Task: estimate the optB88-vdW//rev-vdW-DF2 result for Co(0001) with adsorbed CH3NCH (remark: the same calculation in rev-vdW-DF2 missed its lab check).
Answer: formation energy taking CH4(g), NH3(g) and H2(g) as reference states 1.77 eV

Q: What does r2SCAN give for NiSi (Pnma) (MnP-type structure, axes b < a < c, in shear on (001) along [010], other stresses relaxed)?
A: The relative volume change at 1.4% shear strain is 0.0 %, the relative volume change at 3.5% shear strain is 0.1 %, the relative volume change at 7% shear strain is 0.5 %, the relative volume change at 8.8% shear strain is 0.8 %, the relative volume change at 9.9% shear strain is 1.1 % and the relative volume change at 10.5% shear strain is 1.2 %.

Q: What does PBEsol give for polar orthorhombic HfO2 with Si substituting for 6.25% of the cations (film orientation (111), biaxial strain +1%, alloy model: one Hf30Si2O64 SQS, domain state: single, tensor axes: 1 = long axis, 3 = P direction from the fluorite reference) (remark: not checked against measurements)?
A: The effective thin-film piezoelectric coefficient d33,f (substrate-clamped, along the surface normal) is 0.28 pm/V.

Task: estimate the RPBE result for Al1 Ru1 (Pm-3m, #221) ((112)[-1-11] shear loading, all other σij = 0).
Answer: true (Cauchy) shear stress when sheared by 21% 14.5 GPa

Task: estimate the HSE06 ΔSCF on r2SCAN+rVV10 geometries result for an O atom (bonded to C and Hf; one of 4 alike) of intact adsorbed Hf(OiPr)4 on (101) surface of α-cristobalite SiO2 with a single-silanol density of 4.9 nm⁻² (adsorbed at a surface density of 0.61 × 10¹⁴ per cm²) (remark: not checked against measurements; at best metastable, as a reacted form is lower).
Answer: core-level O 1s binding-energy shift (relative to O bonded to C and Hf in gaseous Hf(OiPr)4) -0.23 eV

Q: What does r2SCAN+rVV10//rev-vdW-DF2 give for SiBrCl3* → SiBrCl2* + Cl* on Si-terminated TiSi(210) (b < c < a) (remark: the same calculation in rev-vdW-DF2 missed its lab check)?
A: The barrier height from the adsorbed reactant to the transition state is 0.46 eV and the ETS − E(gas-phase reactant) is -0.22 eV.

Task: estimate the B2GP-PLYP-D3(BJ)//ωB97X-D3(BJ) result for the reaction NbF5(CO)(g) + e⁻ → NbF5⁺(g) + CO(g) + 2e⁻ (remark: not checked against measurements).
Answer: minimum energy thermochemically required for the reaction at 0 K 13.60 eV

Task: estimate the r2SCAN result for interstitial H at a Σ11 (113)[1-10] symmetric tilt grain boundary in C1-structured NiSi2 (one segregated atom for every 0.72 nm² of boundary) (remark: not checked against measurements).
Answer: ΔW_sep per solute atom (Rice-Wang), solute at the most stable site of either fracture surface, negative for embrittlement -0.69 eV, areal change in separation energy caused by the solute, for the most favorable site on either fracture surface -0.15 J/m^2 and surface segregation energy from an interstitial site in bulk NiSi2, solute at its most stable site on either fracture surface (negative if bound) -1.91 eV

Task: estimate the HSE06 result for As on Zr's site in Pb2ZrTiO6 (R3m) (remark: the host's gap is unsure; this method missed its lab check).
Answer: charge-state transition level (-/+) referenced to the VBM 2.05 eV and charge-state transition level (-/+) under the CBM 1.88 eV

Task: estimate the optB88-vdW//rev-vdW-DF2 result for Mo(110) with adsorbed SiH2Br2 (remark: the same calculation in rev-vdW-DF2 missed its lab check; some starts fell apart, so it may be short-lived).
Answer: E_ads (negative if bound) -2.58 eV and formation energy taking HBr(g), SiH4(g) and H2(g) as reference states -4.15 eV

Q: What does r2SCAN+rVV10 give for polar orthorhombic (space group No. 29) Hf0.5Zr0.5O2 with Si on 6.25% of cation sites and uncompensated V_O on 3.12% of the O sublattice (cell and ions relaxed to zero stress, single Hf15Zr15Si2O62 SQS cell) (remark: the polar phase is strongly distorted)?
A: The volume per cation is 33.34 Å³ and the avg. polar displacement of anions vs. ideal fluorite lattice sites is 0.208 Å.

Q: What does r2SCAN+rVV10 give for Al-doped polar orthorhombic Hf0.5Zr0.5O2 (Pca2₁) with Al on 6.25% of cation sites and charge-compensating vacancies on 1.56% of O sites ((111) film, biaxial strain ε = -1%, one quasi-random cation arrangement in a Hf15Zr15Al2O63 cell)?
A: The effective CN of Al is 4.9, the mean bond length at Al sites is 1.889 Å, the effective CN of Hf is 6.6, the mean bond length at Hf sites is 2.120 Å, the effective CN of Zr is 6.5 and the mean bond length at Zr sites is 2.130 Å.

Task: estimate the RPBE + transition-state theory with r2SCAN vibrations result for the Si adatom on Mo/Si-terminated A15 Mo3Si(211) (unreconstructed surface, lowest-energy termination) (remark: the same calculation in r2SCAN missed its lab check on pure metals' adatoms; a lower path may exist; this ideal face wouldn't be stable in equilibrium).
Answer: base-10 logarithm of the defect diffusion coefficient (cm²/s) parallel to [01-1] at 300 °C -14.2

Task: estimate the r2SCAN+rVV10//rev-vdW-DF2 result for I adlayer on the Si-terminated t-MoSi2(112) surface (in-plane cell area 1.24 nm²) (remark: not checked against measurements; the surface itself rearranges).
Answer: adsorbate formation energy averaged over the layer, 5.6 nm⁻², with the chemical potential set by I2(g) -1.46 eV, adsorbate formation energy averaged over the layer, 6.5 nm⁻², with the chemical potential set by I2(g) -1.37 eV, adsorbate formation energy averaged over the layer, 7.3 nm⁻², with the chemical potential set by I2(g) -1.31 eV, adsorbate formation energy averaged over the layer, 8.1 nm⁻², with the chemical potential set by I2(g) -1.19 eV, adsorbate formation energy averaged over the layer, 8.9 nm⁻², with the chemical potential set by I2(g) -0.98 eV and adsorbate formation energy averaged over the layer, 9.7 nm⁻², with the chemical potential set by I2(g) -0.82 eV

Q: What does r2SCAN+rVV10 give for diffusion of the Si vacancy along the coincidence interface of Si-terminated CoSi2(111) with two sheets of graphene (near-coincidence match of 3:7 surface cells, in-plane rotation 10.9°, misfit accommodated by straining graphene 0.1% and 0.1%) (remark: the same calculation in r2SCAN missed its lab check; an idealized interface)?
A: The migration energy along [-101] is 1.46 eV, the migration energy along [1-21] is 1.46 eV, the migration barrier along the easiest direction, referenced to bulk is -0.47 eV and the migration barrier in the easiest direction minus the bulk's, plus the segregation energy is -1.42 eV.

Task: estimate the r2SCAN+rVV10 result for Cd-doped polar orthorhombic ZrO2 (Pca2₁) with Cd on 6.25% of cation sites and charge-compensating vacancies on 3.12% of O sites (cell and ions relaxed to zero stress, single Zr30Cd2O62 SQS cell) (remark: not checked against measurements).
Answer: BH 202 GPa and GH 94 GPa